Simulation summary

clean Ru(0001), full inhibitor layer of imidazole (bound by imidazole → C3H3N2* + ½ H2), 1.57 nm² supercell, coverage of 4.4 molecules/nm²
functional: r²SCAN+rVV10
remark: this form may be reached only by further steps
mean length of the C-Ru bonds to the surface: 2.39 Å
mean length of the N-Ru bonds to the surface: 2.18 Å
mean Bader charge of a molecule's largest adsorbed fragment: -0.57 e
change in the cell's dipole moment from the uninhibited surface (positive if its positive end points outward): 0.41 e Å